Simulation summary

The In_Zn defect (next to 12 Zn) in cubic PdZn7 (Fm-3m, #225) (1 in 28) was studied in HSE, where its density of states within about 0.4 eV of the Fermi energy equals 0.249 states/eV per atom.
Within r²SCAN-L, the Sb_Te defect (site 2 of 3) in a sheet of Hf2TaS3Te3 (1 in 9) is found to have an E_vac − EF of 4.67 eV.
Within DD-r²SCANH, Br substituting for Cl (site 1 of 2) in CuGaCl2I2 (P1) (1 in 12) is found to have a calculated largest gap near EF of 4.933 eV and a calculated ε(lowest unoccupied) − ε(highest occupied) of 4.933 eV.
Within GGA-PBEsol, tetragonal Mn4FePtNi4 (P4/m, #83) is found to have an E_form of 0.01 eV/atom.
The Bi_Li defect in rhombohedral LiLa2FeO6 (R-3, #148) (1 in 4) was studied in mBEEF (remark: not the ground state; doubtful: it includes the strain energy of another functional's geometry), where its substitution energy equals 2.71 eV.
Cd4ZnSe2S3 (P1) was studied in Stillinger-Weber (force field), where its arithmetic mean of the Voigt and Reuss shear moduli equals 36.58 GPa, its E_Hill equals 91.79 GPa, its frequency of the highest optical mode at Γ in the computed cell equals 417.5 cm-1, its excess enthalpy over a mechanical mixture of I-4 Cd4ZnS5 and I-4 Cd4ZnSe5 equals 3.224 meV atom⁻¹, its Poisson's ratio (Hill) equals 0.255 and its longitudinal acoustic velocity (polycrystalline average) equals 4.654 km s⁻¹.
Within r²SCAN+rVV10, a neutral S vacancy (site 3 of 3) in ZrSnS3Se (Cm) (36-atom cell, from the pure elements) is found to have a defect formation energy of 1.66 eV.
cubic CuAlGe(110) surface (F-43m, #216) (10.1 Å film) was studied in r²SCAN+D3(BJ)-ATM+SOC, where its surface energy per unit area equals 1.26 J/m2.
orthorhombic Ti5Pd6Al (Immm, #71) was studied in PET-OMat-S (machine-learned potential), where its cell volume per atom equals 15.5 A^3/atom.
BaSrNiF6 (P3m1) was studied in SCAN+rVV10, where its cell volume per atom equals 13.2 A^3/atom.
The neutral La_i defect in cubic La4Ge3 (I-43d, #220) (28-atom cell, La-rich) was studied in LDA (remark: doubtful: it includes the strain energy of another functional's geometry), where its defect formation energy equals 1.29 eV.
Within HISS, orthorhombic Ta3WMo4Ru4Pt4 (Immm, #71) is found to have a density of states within about 0.4 eV of the Fermi energy of 0.466 states/eV per atom and an excess enthalpy over a mechanical mixture of Pmmm WMoRuPt and Pmmm TaMoRuPt of -6.946 meV atom⁻¹.
Within HSE, tetragonal Ir2PtNiAl4(110) surface (P4mm, #99) (8.3 Å film) is found to have an E_vac − EF of 4.98 eV.
Within vdW-DF, the Pb_P defect (next to 3 P) in monoclinic P2Se (P2_1/m, #11) (1 in 16) (remark: doubtful: it includes the strain energy of another functional's geometry) is found to have a substitution energy of 0.42 eV.
Within LDA, a neutral C-on-Ge antisite (site 3 of 3) in Si6CGe5 (P1) (36-atom cell, from the pure elements) (remark: doubtful: it includes the strain energy of another functional's geometry) is found to have a defect formation energy of 1.47 eV.
The neutral V_Al defect (site 1 of 5) in monoclinic Ag5Al7 (Pm, #6) (24-atom cell) was studied in LDA, where its density of states within about 0.4 eV of the Fermi energy equals 0.321 states/eV per atom.